Computed values

atomic molybdenum adsorbed as a layer on Si-terminated tetragonal MoSi₂(112) (1.24 nm² surface supercell) was studied in rev-vdW-DF2 (remark: not checked against measurements; the surface itself rearranges; at best metastable in rev-vdW-DF2; lies above a mixture of thinner and denser layers in rev-vdW-DF2), where its mean formation energy per adsorbate at 9.7 per nm², against Mo(s) equals 0.62 eV.
Within HSE06 (relaxed in HSE06), a substitutional chlorine impurity (Cl_O) in amorphous In-Ga-Zn-O of composition In:Ga:Zn = 1:3:2 (O site with bonds to Ga (1.82, 1.88 Å) and Zn (1.94 Å) before defect formation, εF at the CBM, μ = ½E(Cl₂) and ½E(O₂)) (remark: a learned potential made the glass; not checked against measurements; one site in one model) is found to have an E_form, charge state +1 of 2.36 eV.
Within scalar-relativistic ωB97M-V, a neutral Pd atom interacting with a neutral W atom in vacuum (b = 0 trajectory on the lowest electronic state found, as a function of relative translational energy) (remark: not checked against measurements) is found to have a closest-approach distance at 300 eV of 0.953 Å, a closest-approach distance at 1000 eV of 0.725 Å and a closest-approach distance at 3000 eV of 0.534 Å.
Within r2SCAN+rVV10, single Al atom on freestanding monolayer h-BN with a divacancy (at its landing site) (remark: this method missed its lab check) is found to have an out-of-plane distance from the center plane of the sheet of 0.01 Å.